| compound | case | method | remark | binding energy of occupied level 31 (counted from the highest, with levels of like energy grouped) [eV] | binding energy of occupied level 32 (counted from the highest, with levels of like energy grouped) [eV] |
|---|---|---|---|---|---|
| gaseous NiCl2(NMe3) | name: dichloro(trimethylamine)nickel | G0W0@ωB97X-D3(BJ)//ωB97X-D3(BJ) | not checked against measurements | 24.0 | 30.1 |